HSEsol run on (100)-oriented AlMo surface (space group No. 129), 8.0 Å thick finished: calculated Eg = 0.00 eV